Compound & Symmetry & Case & Theory & Atomic volume [Å³ per atom] \\
\hline
MgCdGa4O8 & F-43m & -2% biaxial strain in the (001) plane & SevenNet-0+D3(BJ) (machine-learned potential) & 11.1 \\